Calculated properties

CaCs4F5 (I4/m) by HSEsol → average DOS within approximately ±0.2 eV of the Fermi level 0.121 states/eV per atom